First-principles data

Task: estimate the r2SCAN meta-GGA result for RePd2Co (space group I4/mmm).
Answer: density of states within about 0.2 eV of the Fermi energy 0.909 states/eV per atom, average Fermi velocity 3.489 10⁵ m/s, Hill-averaged shear modulus GH 114.1 GPa, polycrystalline Young's modulus (Hill) 300.4 GPa, second-order elastic constant C11 353.4 GPa and second-order elastic constant C12 263.9 GPa

Q: What does r2SCAN meta-GGA give for PdAu8 (space group I4/mmm)?
A: The density of states within about 0.2 eV of the Fermi energy is 0.275 states/eV per atom.

Q: What does MGGAC give for Y4Zn3In (space group R-3m)?
A: The density of states within about 0.2 eV of the Fermi energy is 0.714 states/eV per atom.

Task: estimate the r2SCAN meta-GGA result for Cs2Rb2Hg2PAs (space group Pm).
Answer: density of states within about 0.2 eV of the Fermi energy 0.159 states/eV per atom